First-principles data

* Ta3Nb (Cmcm): DFT-r2SCAN electronic DOS in a window of about ±0.2 eV centered on the Fermi energy 1.250 states/eV per atom
* HfMoS2Te2 (P3m1): r2SCAN+rVV10 electronic DOS in a window of about ±0.2 eV centered on the Fermi energy 0.294 states/eV per atom
* TiAlC₂ (titanium aluminum carbide) (P6̄m2, hexagonal): LAK electronic DOS in a window of about ±0.2 eV centered on the Fermi energy 0.554 states/eV per atom, average vF 3.650 10⁵ m/s
* TaPt (P4/mmm): WC electronic DOS in a window of about ±0.2 eV centered on the Fermi energy 0.557 states/eV per atom, average vF 6.306 10⁵ m/s
* Tl2AsBi (I-42d): DFT-r2SCAN electronic DOS in a window of about ±0.2 eV centered on the Fermi energy 0.129 states/eV per atom
* V2SiMoC4 (P3m1), -1.5% biaxial strain in the (0001) plane, other dimensions held: DFT-HSE06 electronic DOS in a window of about ±0.2 eV centered on the Fermi energy 0.302 states/eV per atom, E(ε) − E(0) 8.116 meV atom⁻¹, average in-plane normal stress (+ tensile, − compressive) -7.876 GPa
* MoCu₃ intermetallic (P4/mmm, tetragonal): N12-SX electronic DOS in a window of about ±0.2 eV centered on the Fermi energy 0.371 states/eV per atom, average vF 7.004 10⁵ m/s
* CdSnSe₂ (cadmium tin selenide) (P4/mmm, tetragonal), in the unit cell of CdPbSe₂: DFT (LDA) electronic DOS in a window of about ±0.2 eV centered on the Fermi energy 0.203 states/eV per atom, average vF 7.003 10⁵ m/s
* Ti₄Mn intermetallic (I4/m, tetragonal), in the unit cell of Ti₄Mo: vdW-DF-C09 electronic DOS in a window of about ±0.2 eV centered on the Fermi energy 1.493 states/eV per atom
* CoNiGe₄ (cobalt nickel germanide) (R3̄m, rhombohedral), pressurized to 2.5 GPa: DFT-PBEsol electronic DOS in a window of about ±0.2 eV centered on the Fermi energy 0.320 states/eV per atom
* YPd intermetallic (Cmcm, orthorhombic): r2SCAN+SOC electronic DOS in a window of about ±0.2 eV centered on the Fermi energy 0.667 states/eV per atom, average vF 5.002 10⁵ m/s
* CoB (cobalt boride) (Pnma, orthorhombic), biaxially strained by -3% in the (010) plane: DFT-PBEsol electronic DOS in a window of about ±0.2 eV centered on the Fermi energy 0.160 states/eV per atom, E(ε) − E(0) 23.94 meV atom⁻¹, average in-plane normal stress (+ tensile, − compressive) -17.82 GPa